HSE predicts that a titanium-on-silicon substitution next to a nitrogen interstitial defect in 4H-silicon carbide (lowest-energy structure taken separately for each charge) (remark: a charge isn't stable at this strain; not checked against measurements) has a ΔE_form (-2% biaxial strain, (001) plane, q = 0) of 1074 meV.